formula	space group	method	remark	bulk modulus K [GPa]
Fe2PtCo5Ni	Cm, no. 8	MACE-MPA-0 (machine-learned potential)	-	193
Ti3NbS8	P-3m1, no. 164	GFN1-xTB (tight binding)	doubtful: it relaxed to a cell whose proportions differ from the given one's by over 8%	44
Sc6Ru3Ir2	Immm, no. 71	r²SCAN	-	134
CaMg2CdTe3Se	Immm	r²SCAN	-	50
La4PoTe3	Pm-3m, no. 221	r²SCAN	-	56
Nb6Mo5Rh	Immm, no. 71	PET-OMat-S (machine-learned potential)	-	213
ScCrAs2	R-3m, no. 166	SevenNet-l3i5 (machine-learned potential)	-	68
Ca6SeTe2S3	C2	r²SCAN	-	50
Ni3Pt3Al2	Fmmm, no. 69	GGA-PBEsol	-	225
TaCoNi2	I-4m2, no. 119	GGA-PBEsol	-	252
Li6NCl3	P-3m1, no. 164	GGA-PBEsol	-	39
PbCd3S4	Cm	PET-OMAD-S (machine-learned potential)	-	38
LaCN2F	P21/m, no. 11	GGA-PBEsol	-	93
Sr2NiSbO6	Fm-3m, no. 225	GGA-PBEsol	-	163
ScNiCu	I4mm	GGA-PBEsol	-	126
Ta2VMo3	R-3m, no. 166	PET-OMAD-S (machine-learned potential)	-	220
Hf3Ru2Ni	P4/mmm, no. 123	r²SCAN	-	189
Cd8Hg2TeS3Se6	Pm, no. 6	Stillinger-Weber (force field)	-	54
CaPtSi	P213, no. 198	GGA-PBEsol	-	90
Au8Ag2InSn	C2/m, no. 12	PET-MAD-S 1.6 (machine-learned potential)	-	101
ordered In0.125Ga0.875	I4/mmm, no. 139	PET-OMat-S (machine-learned potential)	doubtful: it relaxed to a cell whose proportions differ from the given one's by over 8%	46
EuCu2Al	C2/m, no. 12	PET-OMat-S (machine-learned potential)	-	58
Sc5Co4Ga	P4/mmm, no. 123	GGA-PBEsol	-	115
Rh2Co3	I4/mmm, no. 139	GGA-PBEsol	-	247
Li4Ba2As3P	Amm2, no. 38	r²SCAN	-	42
HfTi2C2N	P3m1, no. 156	GGA-PBEsol	-	265
VMnFeAl	F-43m, no. 216	GGA-PBEsol	-	225
Au6Cu7	R-3m, no. 166	GGA-PBEsol	-	165
ZrTiSe2Te2	P2/m, no. 10	LDA	-	37
IrAgPtNiAl4	Amm2, no. 38	PET-OMat-S (machine-learned potential)	-	143
Sc6Ru4Ir	Imm2, no. 44	GGA-PBEsol	-	133
Hg3STe2	C2	GGA-PBEsol	-	23